First-principles data

* gallium zinc oxide (amorphous, 1 Ga per 1 Zn), O atom (bonded to 1 Ga and 3 Zn; 2.81 Å from the defect) at an O vacancy with one H 4.0 Å away (charge -1; as H on metal; the missing O was bonded to 2 Ga and 2 Zn; the metals nearest to the vacant site are Ga at 1.3 Å, Zn at 1.8 Å, Zn at 2.1 Å, Zn at 3.2 Å and Zn at 3.4 Å): HSE06 on r2SCAN geometries (remark: such values missed their lab check; a learned potential made the glass; metals trap two of the electrons) ¹⁷O QCC (C_Q) 2.66 MHz
* amorphous Ga-Zn oxide (Ga:Zn = 5:1), O atom (bonded to 3 Ga; 2.76 Å from the defect) at an O vacancy (charge 0; the missing O was bonded to 3 Ga; nearest metals Ga at 1.6 Å, Ga at 1.7 Å, Ga at 2.1 Å, Zn at 2.8 Å and Ga at 3.0 Å): r²SCAN (remark: such values missed their lab check; a learned potential made the glass) ¹⁷O QCC (C_Q) 4.02 MHz, asymmetry parameter η of the electric field gradient tensor 0.67
* indium gallium oxide (amorphous, 1 In per 1 Ga), O atom (bonded to 3 In and 1 Ga at 1.88 to 2.28 Å), defect-free, quenched sample 5: LAK on r2SCAN geometries (remark: such values missed their lab check; a learned potential made the glass; the sign means little, as η is near 1) ¹⁷O QCC (C_Q) -2.92 MHz
* amorphous In-Ga-Zn oxide (In:Ga:Zn = 3:2:1), O atom (bonded to 3 In and 1 Zn; 2.54 Å from the defect) at interstitial H (charge -1; as a hydroxyl; nearest metals In at 2.4 Å, Zn at 2.4 Å, In at 2.5 Å, Ga at 2.6 Å and In at 3.1 Å): r²SCAN (remark: such values missed their lab check; a learned potential made the glass; metals trap two of the electrons, and in HSE06 such forms are almost never as stable as charge +1) ¹⁷O QCC (C_Q) 1.79 MHz, asymmetry parameter η of the electric field gradient tensor 0.66
* indium gallium oxide (amorphous, 1 In per 2 Ga), O atom (bonded to 3 Ga; 3.75 Å from the defect) at interstitial H (charge -1; as H on metal; nearest metals Ga at 1.8 Å, In at 2.0 Å, In at 2.1 Å, Ga at 3.0 Å and Ga at 3.6 Å): r²SCAN (remark: such values missed their lab check; a learned potential made the glass; usually not the lowest form at this charge) ¹⁷O QCC (C_Q) 5.06 MHz, asymmetry parameter η of the electric field gradient tensor 0.75
* amorphous Ga-Zn oxide (Ga:Zn = 1:2), O atom (bonded to 2 Ga and 1 Zn; 2.87 Å from the defect) at interstitial H (charge -1; as a hydroxyl; nearest metals Zn at 2.5 Å, Ga at 2.5 Å, Zn at 2.6 Å, Zn at 2.7 Å and Zn at 3.0 Å): r²SCAN (remark: such values missed their lab check; a learned potential made the glass; metals trap two of the electrons, and in HSE06 such forms are almost never as stable as charge +1; includes a lasting rearrangement of the glass) ¹⁷O QCC (C_Q) 5.26 MHz, asymmetry parameter η of the electric field gradient tensor 0.38
* amorphous Ga2O3, O atom (bonded to 3 Ga at 1.82 to 2.06 Å), defect-free, quenched sample 8: r2SCAN with semicore states (remark: such values missed their lab check; a learned potential made the glass) ¹⁷O QCC (C_Q) 6.18 MHz
* amorphous In-Zn oxide (In:Zn = 5:1), O atom (bonded to 3 In and 1 Zn; 3.01 Å from the defect) at an O vacancy holding two H (charge 0; as two H on metals; the missing O was bonded to 2 In and 1 Zn; nearest metals Zn at 2.0 Å, In at 2.2 Å, In at 2.5 Å, Zn at 2.7 Å and In at 3.5 Å): LAK on r2SCAN geometries (remark: such values missed their lab check; a learned potential made the glass; includes a lasting rearrangement of the glass) ¹⁷O QCC (C_Q) 3.55 MHz
* In-Ga-Zn oxide (amorphous, 2:1:2 metal atomic ratio), O atom (bonded to 1 In, 1 Ga and 1 Zn; 3.01 Å from the defect) at interstitial H (charge +1; as a hydroxyl; nearest metals In at 2.6 Å, In at 2.7 Å, Ga at 2.7 Å, In at 2.8 Å and In at 3.0 Å): r²SCAN (remark: such values missed their lab check; a learned potential made the glass; the sign means little, as η is near 1) ¹⁷O QCC (C_Q) -3.01 MHz, asymmetry parameter η of the electric field gradient tensor 0.95
* In-Ga-Zn oxide (amorphous, 1:4:1 metal atomic ratio), O atom (bonded to 3 Ga; 3.13 Å from the defect) at an O vacancy holding one H (charge -1; as H on metal; the missing O was bonded to 2 Ga and 1 Zn; nearest metals Ga at 1.3 Å, Ga at 1.7 Å, Zn at 2.1 Å, Ga at 3.0 Å and Ga at 3.5 Å): r²SCAN (remark: such values missed their lab check; a learned potential made the glass; metals trap two of the electrons, and in HSE06 such forms are almost never as stable as charge +1) ¹⁷O QCC (C_Q) 5.45 MHz, asymmetry parameter η of the electric field gradient tensor 0.15
* indium gallium oxide (amorphous, 2 In per 1 Ga), O atom (bonded to 2 In and 2 Ga; to 1 In and 2 Ga without the defect; 3.30 Å from the defect) at an O vacancy with one H 2.8 Å away (charge -1; as H on metal; the missing O was bonded to 2 In and 2 Ga; the metals nearest to the vacant site are In at 1.8 Å, Ga at 1.9 Å, In at 2.2 Å, Ga at 2.5 Å and Ga at 3.6 Å): r²SCAN (remark: such values missed their lab check; a learned potential made the glass; metals trap two of the electrons, and in HSE06 such forms are almost never as stable as charge +1; includes a lasting rearrangement of the glass) ¹⁷O QCC (C_Q) 1.91 MHz, asymmetry parameter η of the electric field gradient tensor 0.61
* In-Ga-Zn oxide (amorphous, 1:3:6 metal atomic ratio), O atom (bonded to 2 In and 2 Zn; 2.80 Å from the defect) at an O vacancy holding one H (charge +1; as H on metal; the missing O was bonded to 3 In and 1 Zn; nearest metals In at 2.2 Å, In at 2.5 Å, Zn at 2.5 Å, In at 2.5 Å and In at 3.0 Å): HSE06 on r2SCAN geometries (remark: such values missed their lab check; a learned potential made the glass) ¹⁷O QCC (C_Q) 2.96 MHz
* indium zinc oxide (amorphous, 2 In per 1 Zn), O atom (bonded to 4 In at 2.04 to 2.35 Å), defect-free, quenched sample 8: LAK on r2SCAN geometries (remark: such values missed their lab check; a learned potential made the glass) ¹⁷O QCC (C_Q) -1.70 MHz
* indium gallium oxide (amorphous, 1 In per 5 Ga), O atom (bonded to 1 In and 2 Ga; 3.15 Å from the defect) at an O vacancy (charge +2; the missing O was bonded to 1 In and 2 Ga; nearest metals Ga at 2.1 Å, In at 2.3 Å, Ga at 3.1 Å, Ga at 3.5 Å and In at 3.6 Å): r²SCAN (remark: such values missed their lab check; a learned potential made the glass; the sign means little, as η is near 1) ¹⁷O QCC (C_Q) -5.54 MHz, asymmetry parameter η of the electric field gradient tensor 0.99
* In-Ga-Zn oxide (amorphous, 3:1:1 metal atomic ratio), O atom (bonded to 3 In and 1 Zn at 1.91 to 2.46 Å), defect-free, quenched sample 6: LAK on r2SCAN geometries (remark: such values missed their lab check; a learned potential made the glass; the sign means little, as η is near 1) ¹⁷O QCC (C_Q) 2.93 MHz
* amorphous In-Ga-Zn oxide (In:Ga:Zn = 1:1:2), O atom (bonded to 1 Ga and 2 Zn; 2.95 Å from the defect) at an O vacancy with one H 3.1 Å away (charge -1; as H on metal; the missing O was bonded to 2 Ga and 1 Zn; the metals nearest to the vacant site are In at 1.8 Å, Zn at 2.1 Å, Ga at 2.7 Å, In at 3.0 Å and Ga at 3.1 Å): r²SCAN (remark: such values missed their lab check; a learned potential made the glass; it may ionize in a larger cell; metals trap two of the electrons, and in HSE06 such forms are almost never as stable as charge +1) ¹⁷O QCC (C_Q) 5.89 MHz, asymmetry parameter η of the electric field gradient tensor 0.64
* amorphous In-Zn oxide (In:Zn = 1:1), O atom (bonded to 2 In and 2 Zn; 1.94 Å from the defect) at interstitial H (charge +1; as a hydroxyl; nearest metals Zn at 2.5 Å, Zn at 2.5 Å, Zn at 2.5 Å, In at 2.7 Å and In at 2.8 Å): HSE06 on r2SCAN geometries (remark: such values missed their lab check; a learned potential made the glass; includes a lasting rearrangement of the glass) ¹⁷O QCC (C_Q) 1.52 MHz
* In-Ga-Zn oxide (amorphous, 1:1:4 metal atomic ratio), O atom (bonded to 1 In and 3 Zn at 1.97 to 2.14 Å), defect-free, quenched sample 6: LAK on r2SCAN geometries (remark: such values missed their lab check; a learned potential made the glass) ¹⁷O QCC (C_Q) -2.06 MHz
* amorphous Ga-Zn oxide (Ga:Zn = 2:1), O atom (bonded to 3 Ga; 1.74 Å from the defect) at interstitial H (charge +1; as a hydroxyl; nearest metals Zn at 2.4 Å, Ga at 2.5 Å, Ga at 2.8 Å, Ga at 2.8 Å and Ga at 2.9 Å): HSE06 on r2SCAN geometries (remark: such values missed their lab check; a learned potential made the glass; includes a lasting rearrangement of the glass) ¹⁷O QCC (C_Q) 4.32 MHz
* In-Ga-Zn oxide (amorphous, 2:1:3 metal atomic ratio), O atom (bonded to 4 Zn; to 1 In and 4 Zn without the defect; 2.83 Å from the defect) at interstitial H (charge -1; as a hydroxyl; nearest metals Ga at 2.3 Å, In at 2.7 Å, Zn at 2.7 Å, In at 2.9 Å and In at 3.0 Å): LAK on r2SCAN geometries (remark: such values missed their lab check; a learned potential made the glass; the structure isn't a minimum in HSE06; it may ionize in a larger cell; metals trap two of the electrons, and in HSE06 such forms are almost never as stable as charge +1; the sign means little, as η is near 1) ¹⁷O QCC (C_Q) -1.68 MHz
* In-Ga-Zn oxide (amorphous, 1:3:2 metal atomic ratio), O atom (bonded to 1 In and 3 Zn; 3.84 Å from the defect) at interstitial H (charge -1; as a hydroxyl; nearest metals Ga at 2.3 Å, Zn at 2.5 Å, Zn at 3.0 Å, In at 3.2 Å and Zn at 3.4 Å): HSE06 on r2SCAN geometries (remark: such values missed their lab check; a learned potential made the glass; metals trap two of the electrons, and in HSE06 such forms are almost never as stable as charge +1) ¹⁷O QCC (C_Q) -2.20 MHz
* indium gallium oxide (amorphous, 3 In per 1 Ga), O atom (bonded to 3 In and 1 Ga; 2.46 Å from the defect) at interstitial H (charge -1; as H on metal; nearest metals In at 1.7 Å, In at 2.0 Å, In at 3.0 Å, In at 3.3 Å and In at 3.4 Å): LAK on r2SCAN geometries (remark: such values missed their lab check; a learned potential made the glass; usually not the lowest form at this charge) ¹⁷O QCC (C_Q) -1.92 MHz
* In-Ga-Zn oxide (amorphous, 4:1:1 metal atomic ratio), O atom (bonded to 3 In and 1 Ga at 1.89 to 2.40 Å), defect-free, quenched sample 6: r2SCAN with semicore states (remark: such values missed their lab check; a learned potential made the glass) ¹⁷O QCC (C_Q) -5.48 MHz
* In-Ga-Zn oxide (amorphous, 1:2:1 metal atomic ratio), O atom (bonded to 1 In, 1 Ga and 1 Zn; 3.26 Å from the defect) at interstitial H (charge -1; as H on metal; nearest metals Zn at 1.6 Å, Zn at 1.8 Å, Zn at 2.9 Å, In at 3.3 Å and Ga at 3.5 Å): HSE06 on r2SCAN geometries (remark: such values missed their lab check; a learned potential made the glass; usually not the lowest form at this charge; includes a lasting rearrangement of the glass) ¹⁷O QCC (C_Q) 4.38 MHz
* gallium zinc oxide (amorphous, 1 Ga per 5 Zn), O atom (bonded to 4 Zn; 2.89 Å from the defect) at an O vacancy (charge +2; the missing O was bonded to 2 Ga and 1 Zn; nearest metals Ga at 2.1 Å, Zn at 2.6 Å, Zn at 3.0 Å, Ga at 3.3 Å and Zn at 3.4 Å): LAK on r2SCAN geometries (remark: such values missed their lab check; a learned potential made the glass) ¹⁷O QCC (C_Q) -2.88 MHz
* indium zinc oxide (amorphous, 1 In per 3 Zn), O atom (bonded to 1 In and 3 Zn; 3.51 Å from the defect) at an O vacancy holding one H (charge -1; as H on metal; the missing O was bonded to 1 In and 3 Zn; nearest metals Zn at 1.9 Å, Zn at 2.0 Å, Zn at 2.1 Å, In at 2.2 Å and Zn at 3.1 Å): HSE06 on r2SCAN geometries (remark: such values missed their lab check; a learned potential made the glass; it may ionize in a larger cell; metals trap two of the electrons, and in HSE06 such forms are almost never as stable as charge +1) ¹⁷O QCC (C_Q) -2.05 MHz
* In-Ga-Zn oxide (amorphous, 2:3:1 metal atomic ratio), O atom (neighbours Ga at 1.93 Å (which has 5 O), In at 2.05 Å (5 O), In at 2.15 Å (5 O); 2.51 Å from the defect) at an O vacancy with one H 2.5 Å away (charge -1; as H on metal; the missing O was bonded to 2 In, 1 Ga and 1 Zn; the metals nearest to the vacant site are In at 1.6 Å, Ga at 1.7 Å, Zn at 2.3 Å, In at 2.6 Å and In at 3.5 Å): HSE06 on r2SCAN geometries (remark: such values missed their lab check; a learned potential made the glass; metals trap two of the electrons, and in HSE06 such forms are almost never as stable as charge +1) ¹⁷O QCC (C_Q) 5.77 MHz, asymmetry parameter η of the electric field gradient tensor 0.20
* amorphous In-Ga-Zn oxide (In:Ga:Zn = 5:1:6), O atom (of a hydroxyl; neighbours In at 2.06 Å (which has 6 O), In at 2.42 Å (5 O); H at 0.983 Å; 0.98 Å from the defect) at interstitial H (charge +1; as a hydroxyl; nearest metals Ga at 2.4 Å, In at 2.6 Å, Zn at 2.9 Å, In at 3.1 Å and In at 3.2 Å): r²SCAN (remark: such values missed their lab check; a learned potential made the glass; the sign means little, as η is near 1) ¹⁷O QCC (C_Q) 5.48 MHz, asymmetry parameter η of the electric field gradient tensor 0.94